{"compound": "Al₅NAs₂P₂", "space_group": "R3m", "method": "rev-vdW-DF2", "remark": "doubtful: the gap is so narrow that the bands may be crossed or inverted", "calculated minimum direct band gap [eV]": 0.027}
{"compound": "Ga₂In₂N₃As", "space_group": "R3m", "method": "r2SCAN", "formation energy [eV/atom]": -0.17}
{"compound": "Co₄FeZr", "space_group": "F4̄3m", "system": "(001) in-plane biaxial strain of -3.6%", "method": "EAM (force field)", "V/N [Å³ per atom]": 12.2}
{"compound": "Ga5Al3Te3Se5", "space_group": "P3m1", "system": "at 0.5 GPa", "method": "evGW0@r2SCAN", "calculated minimum direct band gap [eV]": 1.790}